DFT results

- H₂N–Si(O)–NH–Si–NH₂ surface dimer (strain ε = −1%): DFT-PBE strain and crowding energy 0.61 eV per dimer, ionisation energy 3.52 eV
- surface of Br–Si–NH–Si–H dimers strained by +0.5%: DFT-PBE strain and crowding energy 0.16 eV per dimer, ionisation energy 4.62 eV
- +0.5%-strained HO–Si(O)(O)–Si–H dimer configuration: DFT-PBE strain and crowding energy 0.48 eV per dimer, ionisation energy 4.67 eV
- O-bridged dimer structure H₃CO-Si-O-Si-NH₂: DFT-PBE strain and crowding energy -0.19 eV per dimer